Computed values

| Crystal | Space group | Theory | Modulus of elasticity in shear [GPa] | Modulus of elasticity [GPa] |
|---|---|---|---|---|
| PtCo₂Rb₂Te₆ | P3̄1m | DFT (r2SCAN) | 21 | 54 |